Computed values

PET-OMat-S (machine-learned potential) gives SnC [P6_3mc] (+4.5% shear strain between [1-100] and [11-20]) an energy relative to the unstrained cell of 9.212 meV/atom and a shear stress of 3.978 GPa.

LDA gives SnSi2Ge3 [I-4m2] (+1.5% biaxial strain in the (001) plane) an energy relative to the unstrained cell of 4.020 meV/atom and a mean in-plane stress, positive in tension of 1.838 GPa.

PBE predicts that TiZrBa2O6 [P4/mmm] (-1.2% biaxial strain in the (001) plane) (remark: doubtful: it includes the strain energy of another functional's geometry) has an energy relative to the unstrained cell of 14.92 meV/atom.

PBEsol gives TiBa2OF6 [Cc] (+3% uniaxial strain along [010]) an energy relative to the unstrained cell of 2.405 meV/atom and a uniaxial stress, positive in tension of 1.702 GPa.

rigid-ion Morse (force field) gives ordered Mg0.25Zn0.75O [P3m1] (-2.4% biaxial strain in the (0001) plane) an energy relative to the unstrained cell of 8.106 meV/atom and a mean in-plane stress, positive in tension of -4.791 GPa.

optB88-vdW predicts that PtSSe [C2/m] (+4.5% biaxial strain in the (010) plane, other dimensions held) has an energy relative to the unstrained cell of 29.34 meV/atom and a mean in-plane stress, positive in tension of 4.590 GPa.

rVV10 predicts that a sheet of ScInNb2S4Se4 (+2% biaxial strain in its plane) has an energy relative to the unstrained cell of 4.812 meV/atom and a mean in-plane stress, positive in tension of 1.004 N/m.

r2SCAN gives ordered Sn1.5Ge1.5N4 [C2] (+0.5% uniaxial strain along [100]) an energy relative to the unstrained cell of 0.118 meV/atom and a uniaxial stress, positive in tension of 0.893 GPa.

PBEsol gives ordered In0.5Ga0.5Sb [P3m1] (+1.5% shear strain between [11-20] and [1-100]) an energy relative to the unstrained cell of 0.530 meV/atom and a shear stress of 0.351 GPa.

PET-OMat-S (machine-learned potential) predicts that Ni4Pt2Fe [R-3m] (-2.4% biaxial strain in the (0001) plane, other dimensions held) has an energy relative to the unstrained cell of 27.66 meV/atom and a mean in-plane stress, positive in tension of -15.82 GPa.

PBE predicts that Zn2CdMgO4 [Amm2] (+2% uniaxial strain along [100]) has an energy relative to the unstrained cell of 1.741 meV/atom and a uniaxial stress, positive in tension of 2.018 GPa.

GFN1-xTB (tight binding) gives Pb4SnSe5 [I4/mmm] (-2% biaxial strain in the (001) plane) an energy relative to the unstrained cell of 19.77 meV/atom and a mean in-plane stress, positive in tension of -6.435 GPa.